With PBEsol, we obtain for AgNi [P4/mmm, No. 123] (under uniaxial strain of +1.2% in the [001] direction) an average transverse strain of -0.481 %.